We ran r2SCAN+rVV10 on rev-vdW-DF2 geometries on an ordered monolayer of the carboxylic acid C3H6O2 (R-COOH → RCOO* + H*, R = ethyl, H* on a surface anion) on adsorbate-free Cu₂O(111) (molecules packed at 4.84 per nm², 3 to a cell) (remark: not checked against measurements; a non-stoichiometric surface may be more stable; not every molecule is bonded to the surface; protons moved, so the layer isn't quite the equation's product; includes a rearrangement of the surface) and found that its reaction energy per molecule (from the uncoated surface and the gas, negative if favourable) is -1.53 eV.